DFT results

r2SCAN on HSE06 geometries gives the Ca_{Ga}–Fe_{Ga} center in hexagonal gallium(III) nitride (charge 0, spin 2, about Cs symmetry, nucleus: Ga with 4 N at 1.94 to 1.98 Å, 3.17 Å from the atom with the most spin) a quadrupole coupling eQVzz/h of ⁶⁹Ga of 9.92 MHz and a net spin on the atom (in its Voronoi cell) of 0.011 electrons. PBEsol on HSE06 geometries predicts that K on Ga's site in beta-Ga2O3 (space group C2/m) (charge +1, spin 3/2, on the Ga site with 4 O at a mean 1.84 Å, about C1 symmetry, nucleus: Ga with 6 O at 1.93 to 2.09 Å, 1.98 Å from the atom with the most spin) (remark: a lower, rearranged state exists) has a quadrupole coupling eQVzz/h of ⁶⁹Ga of 12.8 MHz and a net spin on the atom (in its Voronoi cell) of -0.006 electrons.